First-principles data

* RhSbSe (P2₁3), Pb on the Sb site (PbSb), sublattice concentration 1/16: PET-OMAD-S (machine-learned potential) substitution energy E_sub 0.8 eV
* In3N2P (Cc), Se substituting for P, 1 in 6: WC (remark: doubtful: it includes the strain energy of another functional's geometry) substitution energy E_sub -0.5 eV
* Ru₂CoNiAl₄ (P4/mmm), Pd on the Ru site (PdRu) (site 1 of 2), sublattice concentration 1/8: r²SCAN (remark: doubtful: it includes the strain energy of another functional's geometry) substitution energy E_sub -0.1 eV
* SrCaGe (P31m), Na on the Sr site (NaSr), sublattice concentration 1/9: r²SCAN substitution energy E_sub 1.1 eV
* SiO₂ (P1), Sb on the Si site (SbSi) (site 1 of 4), sublattice concentration 1/16: LDA (remark: doubtful: it includes the strain energy of another functional's geometry) substitution energy E_sub 6.7 eV
* ilmenite CdSnO₃ (R-3), Si on the Sn site (SiSn), sublattice concentration 1/8: PBEsol substitution energy E_sub -2.5 eV
* Ti₂PdSi₂ (C2/m), Sn on the Si site (SnSi) (next to 3 Pd, 1 Si and 5 Ti), sublattice concentration 1/12: SG4 substitution energy E_sub 2.1 eV
* TiNbSi₂As₂ (P4mm), vanadium on the Ti site, sublattice concentration 1/4: vdW-DF2 (remark: doubtful: it includes the strain energy of another functional's geometry) substitution energy E_sub 0.9 eV
* Ca₃Ir₂Si₄ (C2/m), Sr on the Ca site (SrCa) (8-fold site), sublattice concentration 1/9: PBEsol substitution energy E_sub 0.0 eV
* pyrite-type PdSe₂, Pb on the Pd site (PbPd), sublattice concentration 1/8: PBEsol substitution energy E_sub 0.9 eV
* Nb2CN (P-6m2), Cl substituting for C, 1 in 8: TM (remark: doubtful: it includes the strain energy of another functional's geometry) substitution energy E_sub 2.8 eV
* Y2VIr3 (R-3m), Mo substituting for V, 1 in 4: PBEsol substitution energy E_sub 0.6 eV
* Sc₂SbTe (R-3m), Zr on the Sc site (ZrSc), sublattice concentration 1/14: r²SCAN substitution energy E_sub 1.1 eV
* Ca₂Ta₂O₇ (C2/m), Hf on the Ta site (HfTa), sublattice concentration 1/6: HSE06 (remark: doubtful) substitution energy E_sub 2.2 eV
* L21 TiCu₂Al, Nb on the Cu site (NbCu), sublattice concentration 1/16: vdW-DF3-opt1 (remark: doubtful: it includes the strain energy of another functional's geometry) substitution energy E_sub 1.3 eV
* CoSb2-type IrN₂, Sr on the Ir site (SrIr), sublattice concentration 1/12: vdW-DF-C09 (remark: doubtful: it includes the strain energy of another functional's geometry) substitution energy E_sub 1.5 eV
* Fr₂KAlCl₆ (Fm-3m), Sr on the K site (SrK), sublattice concentration 1/4: mBEEF (remark: doubtful: it includes the strain energy of another functional's geometry) substitution energy E_sub 1.4 eV
* Ta4GaP (P4/mcc), Al substituting for Ga, 1 in 4: MACE-MPA-0 (machine-learned potential) substitution energy E_sub 0.2 eV
* ZrNbO₄F (P222₁), N on the O site (NO) (next to 1 Nb), sublattice concentration 1/16: r2SCAN+D3(BJ)-ATM substitution energy E_sub 5.3 eV
* GaB₅P₆ (P1), Hg on the B site (HgB) (site 3 of 5), sublattice concentration 1/10: PBEsol (remark: doubtful: it relaxed to a cell whose proportions differ from the given one's by over 8%) substitution energy E_sub 3.0 eV
* Ti3SiN2 (P63/mmc), Ge substituting for Si, 1 in 8: r²SCAN substitution energy E_sub 0.1 eV
* Al₅P₂As₂Sb (Cm), Te on the P site (TeP) (site 1 of 2), sublattice concentration 1/10: PET-MAD-S 1.6+D3(BJ) (machine-learned potential) substitution energy E_sub 0.4 eV
* 2H-NbS₂, Se on the Nb site (SeNb), sublattice concentration 1/8: LDA (remark: doubtful: it includes the strain energy of another functional's geometry) substitution energy E_sub 4.7 eV
* Cu2HgGeS2Se2 (C2), I substituting for Se, 1 in 8: LDA (remark: doubtful: it includes the strain energy of another functional's geometry) substitution energy E_sub 0.4 eV
* EuBi₂O₄Br (P4/mmm), Y on the Eu site (YEu), sublattice concentration 1/4: HSE06 (remark: doubtful: it includes the strain energy of another functional's geometry) substitution energy E_sub -1.8 eV
* NbS (P-3m1), F on the S site (FS), sublattice concentration 1/18: r2SCAN+rVV10 substitution energy E_sub -0.5 eV
* PbSnSSe (P2₁/m), Te on the Se site (TeSe), sublattice concentration 1/8: HSE06 (remark: doubtful: it includes the strain energy of another functional's geometry) substitution energy E_sub 0.4 eV
* La₃Y₂Se₆ (C2/m), S on the Se site (SSe) (next to 3 Y), sublattice concentration 1/18: PET-OMAD-S (machine-learned potential) (remark: doubtful: it includes the strain energy of another functional's geometry) substitution energy E_sub -0.4 eV
* Na₂NbF₆ (P4₂/mnm), vanadium on the Nb site, sublattice concentration 1/4: r2SCAN+D3(BJ)-ATM (remark: doubtful: the cell isn't fully relaxed) substitution energy E_sub -2.2 eV
* stannite Cu2HgSiTe4 (I-42m), Mo substituting for Si, 1 in 5: vdW-DF substitution energy E_sub 1.2 eV
* ordered ReS₁.₅Te₀.₅ (P-1), I on the S site (IS) (site 2 of 3), sublattice concentration 1/18: LDA (remark: doubtful: it includes the strain energy of another functional's geometry) substitution energy E_sub 2.1 eV
* Ni₃In (P6₃/mmc), Mo on the Ni site (MoNi), sublattice concentration 1/18: PBEsol substitution energy E_sub 0.7 eV